First-principles data

Zn solute in Os in P6<sub>3</sub>/mmc was studied in r2SCAN (remark: this method missed its lab check on differences between solutes), where its Q<sub>vac</sub> (equilibrium, from the most stable site) equals 5.85 eV.
Dissolved Re in Hf in P63/mmc was studied in optB86b-vdW on r²SCAN geometries (remark: the same calculation in r2SCAN missed its lab check on differences between solutes), where its Q<sub>vac</sub> (equilibrium, from the most stable site) equals 3.06 eV.
In solute in Re in P6<sub>3</sub>/mmc was studied in RPBE on r²SCAN geometries (remark: the same calculation in r2SCAN missed its lab check on differences between solutes), where its Q<sub>vac</sub> (equilibrium, from the most stable site) equals 4.46 eV.
Fe solute in Ag in Fm-3m was studied in RPBE on r²SCAN geometries (remark: the same calculation in r2SCAN missed its lab check on differences between solutes), where its Q<sub>vac</sub> (equilibrium, from the most stable site) equals 1.29 eV.